Computed values

When KCoAsO4 (R-3) is calculated with r²SCAN+U, the elastic constant (C15) is 1.4 GPa.
When ScIrGa5 intermetallic (P4/mmm) is calculated with DFT (r2SCAN), the electrons per atom (filled shells, Ga 4p) is 2.1 and the band centre from the Fermi level (filled shells, Ga 4p) is -4.09 eV.
We ran DFT (r2SCAN) on ThPaSbN2 (I4mm) and found that its distance to the next valence band is 0.00 eV.
When Cs8Br3Cl4F (C2/m) is calculated with r²SCAN+rVV10, the electrons per atom (filled shells, Cs 5p) is 6.0, the band centre from the valence band top (filled shells, Cs 5p) is -6.22 eV, the electrons per atom (filled shells, Br 4p) is 5.8, the band centre from the valence band top (filled shells, Br 4p) is -0.33 eV, the electrons per atom (filled shells, Cl 3p) is 5.8 and the band centre from the valence band top (filled shells, Cl 3p) is -0.63 eV.